Calculated properties

r²SCAN predicts that Ge at the coincidence-lattice interface between Cu(111) and Si-terminated 3C-SiC(111) (areal solute density 1/0.72 nm⁻², commensurate 13:9 surface cells, θ = 13.9°, ε(SiC) = -1.4%, -1.4%) (remark: not checked against measurements; an idealized interface, with no sites tried inside the SiC; the conductor would break within itself first; includes a transfer of charge that parted faces wouldn't have) has a surface segregation energy, substitutional solute in bulk Cu to the SiC fracture surface, negative if bound of -1.46 eV.